Computed values

Compound; Case; Functional; Remark; C_Q (e²qQ/h) of ⁷¹Ga [MHz]; Electric field gradient asymmetry parameter
amorphous InGaZnO₄; Ga atom (bonded to 5 O at 1.88 to 2.00 Å), pristine structure from quench run 3; r2SCAN meta-GGA; "such values missed their lab check; a learned potential made the glass"; -7.1; 0.41